crystal  space group  system  functional  remark  result  experiment
cubic Ba$_{2}$OsGaO$_{6}$  Fm$\bar{3}$m  -  r2SCAN meta-GGA  not the ground state  net magnetization 0.3 Bohr magnetons per atom  -
tetragonal CrSO$_{6}$  P4mm  -  r²SCAN+rVV10  -  computed E$_{gap}$ 0.0 eV  -
Ti4CN3  Cmmm  +0.8% uniaxial strain along [001]  GFN1-xTB (tight binding)  -  average volume per atom 9 Å3/atom  -
Ga$_{6}$TeSe$_{2}$S$_{3}$  -  two-dimensional crystal, uniaxial strain of +1.6% parallel to the shortest primitive vector  HSE06@PBE  -  computed lowest direct band-gap energy E$_{dir}$ 2.607 eV  -
trigonal Mg$_{3}$Sb$_{2}$  P$\bar{3}$m1  under biaxial strain of -3% in the (10$\bar{1}$0) plane  GGA-PBEsol  -  computed E$_{gap}$ 0.0 eV  unstrained Mg3Sb2 (P-3m1): band gap 0.82 eV (0 K)
trigonal W$_{2}$Ag  P$\bar{3}$m1  -  EAM (force field)  -  average volume per atom 17 Å3/atom  -
rhombohedral YGaO$_{3}$  R$\bar{3}$c  -  MACE-MPA-0 (machine-learned potential)  -  average volume per atom 11 Å3/atom  -
hexagonal Fe$_{2}$GeSi  P$\bar{6}$m2  -  GGA-PBEsol  -  a 4.868 Å; cell parameter along the c axis 7.674 Å; ρ$_{calc}$ 6.718 g/cc; average nearest-neighbor distance 2.374 Å  -
cubic BaSrZrGeO$_{6}$  F$\bar{4}$3m  -  GGA-PBEsol  doubtful  directional harmonic mean hole mass ⟨1/m$_{h}$*⟩⁻¹ 1.159 m₀  -
rock-salt PbTe  -  -  LDA+SOC  -  computed lowest direct band-gap energy E$_{dir}$ 0.167 eV  smallest direct gap 0.32 eV (rocksalt, 300 K)
rhombohedral InBN$_{2}$  R$\bar{3}$m  -  PET-MAD-S 1.6 (machine-learned potential)  without LO-TO splitting  highest Γ-point phonon frequency 602 1/cm  -
CoPdBr$_{4}$  -  two-dimensional crystal, at the lattice parameters of CoNiBr$_{4}$  optB86b-vdW  -  net magnetization 0.5 Bohr magnetons per atom  -
Cr$_{2}$CGe MAX phase  -  -  rSCAN  -  electronic density of states near the Fermi level (within about 0.2 eV) 0.910 states/eV per atom  -
rhombohedral SiGe  R$\bar{3}$m  under uniaxial strain of -2% in the [11$\bar{2}$0] direction  GGA-PBEsol  -  E(ε) − E(0) 3.993 meV per atom; tension-positive uniaxial stress -2.986 GPa  -
monoclinic TaVO$_{5}$  Pm  pressure: 1.5 GPa  GGA-PBEsol  -  a 3.767 Å; lattice parameter b 3.619 Å; cell parameter along the c axis 6.345 Å; ρ$_{calc}$ 6.100 g/cc; average nearest-neighbor distance 1.818 Å; minimum first-shell distance around O 1.674 Å  -
rhombohedral KNbO$_{3}$  R3m  under uniaxial strain of +1% in the [11$\bar{2}$0] direction  GGA-PBEsol  -  E(ε) − E(0) 0.479 meV per atom; tension-positive uniaxial stress 1.445 GPa  -
CuF2  -  sheet, on the lattice of AgF2  MS2  -  net magnetization 0.3 Bohr magnetons per atom  -
orthorhombic K$_{2}$MnPI  Ima2  -  MACE-MPA-0 (machine-learned potential)  not the ground state  average volume per atom 33 Å3/atom  -
Mg2SrSn2S5  I4/mmm  -  GGA-PBE  doubtful: the gap is so narrow that the bands may be inverted  directional harmonic mean hole mass ⟨1/m$_{h}$*⟩⁻¹ 0.093 m₀  -
rhombohedral CrTiCN  R3m  -  GGA-PBEsol  doubtful  electronic density of states near the Fermi level (within about 0.2 eV) 0.665 states/eV per atom  -
cubic Li$_{2}$PdSb  F$\bar{4}$3m  -  PET-MAD-S 1.6 (machine-learned potential)  without LO-TO splitting  highest Γ-point phonon frequency 361 1/cm  -
monoclinic Sn$_{2}$Si$_{3}$  C2/m  +2.4% [001]/[010] shear strain  DFT-LDA  doubtful: the gap is so narrow that the bands may be crossed or inverted  computed lowest direct band-gap energy E$_{dir}$ 0.207 eV  -
SnSeS  -  two-dimensional crystal, +3% in-plane biaxial strain  HSE06@PBE  -  ionisation energy 6.8 eV  -
tetragonal Pt$_{6}$GaSb  P4/mmm  -  r2SCAN meta-GGA  -  ρ$_{calc}$ 17.90 g/cc; average nearest-neighbor distance 2.779 Å; a 3.984 Å; cell parameter along the c axis 7.959 Å; mean bond length between the Sb site and its 12 nearest neighbours 2.849 Å  -
cubic La$_{2}$Mn$_{2}$O$_{7}$  Fd$\bar{3}$m  -  SevenNet-l3i5 (machine-learned potential)  -  minimum optical phonon frequency ω$_{min}$ at the Γ point (imaginary modes negative) 35.13 1/cm  -
rock-salt SrTe  Fm$\bar{3}$m  under biaxial strain of -3.6% in the (111) plane  r2SCAN meta-GGA  -  ε$_{∞}$ (isotropic average) 5.622; orientationally averaged refractive index in the long-wavelength limit 2.371; birefringence (n$_{e}$ − n$_{o}$) 0.023  unstrained SrTe (Fm-3m): refractive index 2.408 (at 589 nm)
In2GaAlO6  P-6m2  -2% biaxial strain in the (11-20) plane  GGA-PBEsol  -  a 3.262 Å; cell parameter along the c axis 11.74 Å; ρ$_{calc}$ 6.349 g/cc; average nearest-neighbor distance 1.940 Å; minimum first-shell distance around In 2.151 Å; maximum distance from In to its first-shell neighbors 2.181 Å  -
rhombohedral AgNbN$_{2}$  R$\bar{3}$m  -  r2SCAN meta-GGA  -  ρ$_{calc}$ 7.544 g/cc; average nearest-neighbor distance 2.230 Å; a 3.135 Å; cell parameter along the c axis 17.75 Å; mean bond length between the Ag site and its 6 nearest neighbours 2.620 Å  -
orthorhombic HgCdSeTe  P222$_{1}$  -  SCAN  doubtful: it includes the strain energy of another functional's geometry  ΔE vs. Pmm2 order -1.588 meV per atom  -
InAlP2  P-4m2  -  GGA-PBE  -  average volume per atom 23 Å3/atom  -
CuAu-ordered Ga$_{2}$PAs  -  biaxially strained by -3% in the (001) plane, cell otherwise fixed  GGA-PBE  -  minimum optical phonon frequency ω$_{min}$ at the Γ point (imaginary modes negative) 77.74 1/cm  -
trigonal HfSnS$_{4}$  P$\bar{3}$m1  pressure: 1 GPa  PBE+D3(BJ)  -  a 3.616 Å; cell parameter along the c axis 11.35 Å; ρ$_{calc}$ 5.500 g/cc; average nearest-neighbor distance 2.551 Å; minimum first-shell distance around Hf 2.537 Å; maximum distance from Hf to its first-shell neighbors 2.537 Å  -